| Formula | Space group | System | Functional | Remark | Volume per atom [Å³/atom] |
|---|---|---|---|---|---|
| Cu1 S4 Zn3 | P-43m, no. 215 | uniaxially strained by +2% along [111] | DFT-r2SCAN | - | 19.1 |
| In1 Ni3 S2 Sn1 | R-3m, no. 166 | +1.5% (0001) biaxial strain | HISS | - | 16.2 |
| S8 Sn2 Ti1 V1 | P2/m, no. 10 | +2% (001) biaxial strain | rev-vdW-DF2 | - | 21.2 |
| Co1 Nb1 Se2 | P-4m2, no. 115 | +1.2% (001) biaxial strain | rVV10 | - | 21.9 |
| Zr3V | Cmcm | - | PET-OMat-S (machine-learned potential) | - | 21.0 |
| Ba3 Se1 Si1 | Imma, no. 74 | - | DFT-r2SCAN | - | 43.6 |
| In4Ga2Se5S | P3m1 | - | PET-OMat-S+D3(BJ) (machine-learned potential) | - | 27.2 |
| Ag1 Ni3 Ti8 | P4/mmm, no. 123 | - | HSE12s | - | 15.1 |
| CdSn4Se5 | I4/m | +1.5% biaxial strain in the (001) plane | DFT-r2SCAN | doubtful: the cells may differ in a second way, such as a distortion that only some of them made, so their differences needn't come from the stated change | 27.7 |
| La1 Na1 S1 Sr1 Te2 | Cmcm, no. 63 | - | DFT-PBEsol | - | 29.8 |
| Al1 O3 Si1 | P-31m, no. 162 | +1% (0001) biaxial strain | PET-MAD-S 1.6 (machine-learned potential) | - | 10.9 |
| Bi1 Li1 Mn1 O1 | Pmma, no. 51 | - | BEEF-vdW | - | 18.0 |